DFT results

crystal, space group, system, functional, remark, result
TaAg, P4/nmm, on the lattice of TaPd, r²SCAN+SOC, -, DOS within ~0.2 eV of EF 0.842 states/eV per atom
CV2, P-3m1, "+2% biaxial strain in the (11-20) plane, other dimensions held", DFT-LDA, -, DOS within ~0.2 eV of EF 0.571 states/eV per atom; average electron speed at the Fermi level 1.994 10⁵ m/s; strain-induced change in total energy 14.62 meV per atom; mean in-plane stress σ∥ (positive = tensile) 10.83 GPa
monoclinic VTiMnO4, "Cm, no. 8", -, v2-sregTM, "doubtful: the average over energy may be far from the value at the Fermi level itself, and can even change the other way", DOS within ~0.2 eV of EF 0.212 states/eV per atom
TiInBr6, R-3, -, DFT (PBEsol), -, DOS within ~0.2 eV of EF 0.338 states/eV per atom
monoclinic BiInS2, "C2/m, no. 12", -, HSE06 hybrid DFT, -, DOS within ~0.2 eV of EF 0.120 states/eV per atom
Fe2PtPdNi4, Pmm2, -, DFT-LDA, -, DOS within ~0.2 eV of EF 0.849 states/eV per atom; spin polarization P close to the Fermi level -61.90 %; highest spin moment of any atom 3.054 Bohr magnetons
triclinic Ni2Cu4Pt, "P-1, no. 2", -, optB86b-vdW, -, DOS within ~0.2 eV of EF 0.722 states/eV per atom
MoAlO2, R-3m, at 8 GPa, mBEEF, -, DOS within ~0.2 eV of EF 0.240 states/eV per atom; average electron speed at the Fermi level 6.932 10⁵ m/s
orthorhombic FeUS3, "Cmcm, no. 63", -, DFT-LDA, -, DOS within ~0.2 eV of EF 1.344 states/eV per atom; spin polarization P close to the Fermi level 84.42 %; highest spin moment of any atom 1.550 Bohr magnetons
cubic CuYO3, "Pm-3m, no. 221", -, rSCAN, -, DOS within ~0.2 eV of EF 0.196 states/eV per atom
orthorhombic TiZr2NbN2, "Amm2, no. 38", with the lattice vectors of HfZr2TiN2, mBEEF, -, DOS within ~0.2 eV of EF 0.446 states/eV per atom
tetragonal Mo2Cr5, "I4/mmm, no. 139", -, revTPSS, -, DOS within ~0.2 eV of EF 0.753 states/eV per atom
Zr2Ir3CuSi4, P-4m2, -, OFR2, -, DOS within ~0.2 eV of EF 0.430 states/eV per atom
trigonal NiCuCs2Cl6, "P-3m1, no. 164", -, r2SCAN meta-GGA, -, DOS within ~0.2 eV of EF 0.518 states/eV per atom; highest spin moment of any atom 1.582 Bohr magnetons
cubic NiMn3, "Pm-3n, no. 223", -, DFT (PBEsol), -, DOS within ~0.2 eV of EF 1.337 states/eV per atom
orthorhombic PdZn2PtLa4, "Pmm2, no. 25", -, AM05, -, DOS within ~0.2 eV of EF 1.023 states/eV per atom
monoclinic NiCo2Fe3, "C2/m, no. 12", under 9 GPa pressure, r²SCAN-L, -, DOS within ~0.2 eV of EF 0.820 states/eV per atom; spin polarization P close to the Fermi level -48.33 %; highest spin moment of any atom 2.522 Bohr magnetons
rhombohedral HfVCN, "R3m, no. 160", -, r2SCAN meta-GGA, -, DOS within ~0.2 eV of EF 0.440 states/eV per atom; average electron speed at the Fermi level 4.076 10⁵ m/s
hexagonal InTi4N2S, "P-6m2, no. 187", -2.4% (11-20) biaxial strain, DFT (PBEsol), -, DOS within ~0.2 eV of EF 0.488 states/eV per atom; strain-induced change in total energy 16.77 meV per atom; mean in-plane stress σ∥ (positive = tensile) -8.924 GPa
trigonal Co2ZrSb2, "P-3m1, no. 164", under 6 GPa pressure, vdW-DF3-opt2, -, DOS within ~0.2 eV of EF 0.749 states/eV per atom
monoclinic MnLaOTe2, "C2/m, no. 12", -, PBEsol+SOC, -, DOS within ~0.2 eV of EF 0.309 states/eV per atom; highest spin moment of any atom 3.996 Bohr magnetons; highest atom-resolved orbital moment mL in absolute value 0.071 Bohr magnetons
tetragonal Al2MnV, "P4/mmm, no. 123", +3% (001) biaxial strain, PBEsol+SOC, -, DOS within ~0.2 eV of EF 0.649 states/eV per atom; highest spin moment of any atom 2.113 Bohr magnetons; highest atom-resolved orbital moment mL in absolute value 0.030 Bohr magnetons
WMo3, P2/m, -0.75% uniaxial strain along [001], BLYP, -, DOS within ~0.2 eV of EF 0.625 states/eV per atom; average electron speed at the Fermi level 7.050 10⁵ m/s
Hf2GaN, R-3m, -0.5% uniaxial strain along [11-20], DFT (PBEsol), -, DOS within ~0.2 eV of EF 0.346 states/eV per atom; average electron speed at the Fermi level 5.171 10⁵ m/s; strain-induced change in total energy 0.300 meV per atom; uniaxial stress (tension positive) -1.216 GPa